DFT results

Task: estimate the DFT-LDA result for NbTi5C6 in P2/m.
Answer: N(E) within ~0.4 eV of E_F 0.227 states/eV per atom

Task: estimate the hybrid DFT (HSE06) result for SrPtAlGaSi in C2 (remark: doubtful: it includes the strain energy of another functional's geometry).
Answer: enthalpy of mixing ΔH_mix from the I4mm end members SrPtAl2Si and SrPtGa2Si 5.804 meV atom⁻¹

Task: estimate the PET-OMAD-S (machine-learned potential) result for La3Ag2Al7 in R-3m.
Answer: compression modulus 70 GPa

Q: What does HISS give for the (001) WVO4 surface in P-42_1m (thickness t = 11.1 Å) (remark: doubtful: it includes the strain energy of another functional's geometry)?
A: The E_surf is -0.54 J m-2.

Task: estimate the DD-r2SCANH result for a Sn substitutional on Nb in NbVO5 in C2/m (1 of 6 replaced).
Answer: calculated widest DOS gap near the Fermi level E_F 4.422 eV, calculated energy gap between occupied and unoccupied states 4.422 eV, total spin moment m_s of the cell 1 μ_B and maximum local spin moment 0.641 μ_B

Task: estimate the DFT (r2SCAN) result for Nb2ZrCr in Cmmm.
Answer: Debye temperature Θ_D from the average sound velocity 243.1 K

Q: What does DFT (r2SCAN) give for a neutral Ga-on-As antisite (site 2 of 4) in InGa5P2As4 in Cm (36 atoms per supercell)?
A: The average outward breathing displacement of the defect's nearest neighbours is -0.027 angstrom and the maximum host-atom displacement Δr_max is 0.261 angstrom.

Task: estimate the DFT (PBEsol) result for a neutral Nb vacancy (next to 6 Nb, 5 Si and 4 Ti) in Ti5Nb5Si6 in Cm (48-atom supercell, referenced to the pure elements).
Answer: energy of formation 3.27 eV

Q: What does mBEEF give for a neutral Yb vacancy in YbNi4Au in F-43m (24 atoms per supercell) (remark: 4f moments left out)?
A: The N(E) within ~0.4 eV of E_F is 0.689 states/eV per atom, the spin polarization near E_F is -66.55 % and the maximum local spin moment is 0.844 μ_B.

Task: estimate the r2SCAN+D3(BJ)-ATM result for BaCuGa3 in I4mm.
Answer: N(E) within ~0.2 eV of E_F 0.386 states/eV per atom

Q: What does PET-OMat-S (machine-learned potential) give for V3Ir5 in Amm2?
A: The ΔH_f is -0.49 eV/atom.

Q: What does hybrid DFT (HSE06) give for a Lu substitutional on La in LaCuO2 in P6_3/mmc (1 of 8 replaced)?
A: The ΔE_sub is 0.18 eV.